DFT results

crystal & space group & case & theory & result \\
\hline
CdMgS2 & Pmn21 & -1.2% uniaxial strain along [001] & GGA-PBEsol & lowest optical phonon at the zone centre (negative if imaginary) 50.37 cm⁻¹; mean electronic relative permittivity 5.058; long-wavelength refractive index (mean over directions) 2.249 \\
tetragonal intermetallic Ca$_{3}$Cd$_{2}$Al & P4/mmm & constrained to the Ca$_{3}$Mg$_{2}$Al lattice & GGA-PBEsol & calculated band gap 0.00 eV \\